When a lone Nb ad-atom on Rh(110) is calculated with PBEsol, the adatom–Rh bond length (shortest) at the lowest-barrier diffusion transition state is 2.33 Å, the transition-state height above the clean surface's topmost atom, for the lowest-barrier hop is 1.02 Å, the Bader charge at the saddle point for the most favorable hop is 1.06 e and the abs(μ_spin) on the adatom (Hirshfeld, easiest-hop saddle) is 0.00 μB.